DFT results

At the DFT-r2SCAN level, SrMgZnF6 (P312) (remark: doubtful) shows a harmonic mean of the directional hole effective masses of 5.129 mₑ.

At the r2SCAN+D3(BJ) level, Mg6S5Se (C2/m) shows a harmonic mean of the directional hole effective masses of 0.510 mₑ.